DFT results

r2SCAN gives Re diffusion along the coincidence interface of Ru(0001) with Ti-terminated TiN(111) (matched at 16:13 surface cells, rotated by 13.9°, TiN strained by 0.3% and 0.3%) (remark: this method missed its lab check; an idealized interface) a Re–V pair migration energy along [2$\bar{1}$$\bar{1}$0] (Ru sites) of 2.82 eV and a Re–V pair migration energy along [01$\bar{1}$0] (Ru sites) of 2.82 eV.